Formula  Case  Theory  Remark  Result
H2O on Ge(110) terminated by one H atom per surface Ge atom  associative (non-dissociative) adsorption at 0.74 nm⁻²  ωB97M-V//r2SCAN+rVV10  not checked against measurements  adsorption energy (negative if bound) -0.14 eV
CHCOH* → CHCO* + H* on Cu(111)  -  RPBE//rev-vdW-DF2  not checked against measurements  energy of reaction with all species adsorbed separately -0.33 eV
overlayer of F atoms on the mixed Si/Ti termination of C54-type TiSi2(131) (axes chosen so that a < b < c)  slab cell with a surface area of 1.11 nm²  rev-vdW-DF2  not checked against measurements; the surface itself rearranges; lies above a mixture of thinner and denser layers in rev-vdW-DF2  ΔEf per adsorbate at 14.5 nm^-2 vs. F2(g), mean -3.78 eV
amorphous In-Ga-Zn oxide (In:Ga:Zn = 1:1:4)  Zn atom (neighbours O at 1.90, 1.95, 2.02 and 2.41 Å; nearest metal Zn at 2.74 Å; 3.15 Å from the defect) at an O vacancy holding one H (charge 0; as H on metal; the missing O was bonded to 4 Zn; nearest metals Zn at 1.5 Å, Zn at 2.3 Å, Zn at 2.9 Å, Zn at 3.1 Å and Zn at 3.2 Å)  r²SCAN  not checked against measurements; a learned potential made the glass; it may ionize in a larger cell; the isotropic part lacks core polarization; this form is never the stable one in HSE06  contact hyperfine coupling to the Zn-67 nucleus 32.4 MHz; smallest-magnitude principal component of the zinc-67 hyperfine interaction 28.1 MHz; intermediate-magnitude principal value of the ⁶⁷Zn hyperfine tensor 32.8 MHz; principal ⁶⁷Zn hyperfine coupling constant of largest magnitude 36.1 MHz
the reaction CH2NH* → CH2N* + H* on Si-terminated IrSi(011) (axes b < a < c)  -  RPBE//rev-vdW-DF2  -  forward barrier Ea,fwd, referenced to the adsorbed reactant 0.94 eV; Ea,app (from the gas-phase reactant) -0.02 eV
α-cristobalite SiO2(101) slab bearing 4.9 single silanols (≡Si-OH) per square nanometer of surface  band of the Mo-O stretch of OH bonded to Mo (one mode per cell) at the reacting site after the step O-MoCl4* + H2O + H2O → O-MoCl3(OH)* + HCl + H2O (earlier: MoCl5 binds at O-H and loses Cl as HCl), 1.6 nm² per periodic cell  r2SCAN+rVV10  the product may have lower forms  average length of the bonds undergoing the stretching vibration 1.868 Å; Cartesian force constant of the bonded pair projected onto the bond axis 22.3 eV/Å²
amorphous In-Zn oxide (In:Zn = 1:1)  O atom (bonded to 4 In; 3.31 Å from the defect) at interstitial H (charge -1; as a hydroxyl; nearest metals In at 2.3 Å, In at 2.7 Å, Zn at 2.8 Å, In at 2.8 Å and Zn at 3.0 Å)  LAK on r2SCAN geometries  such values missed their lab check; a learned potential made the glass; it may ionize in a larger cell; metals trap two of the electrons, and in HSE06 such forms are almost never as stable as charge +1; includes a lasting rearrangement of the glass  ¹⁷O quadrupolar coupling constant C_Q -1.35 MHz
gaseous HfCp2(NH2)2  name: diamidobis(cyclopentadienyl)hafnium  ωB97X-D3(BJ)  -  angle between two Hf–N bonds 105 degrees